Computed values

Calculations on Pt18Fe4CrV in I4/mmm, no. 139 (-2.4% biaxial strain parallel to (001), zero out-of-plane strain) with DFT (PBEsol) (remark: not the ground state) yield a net moment of 0.87 μB per atom.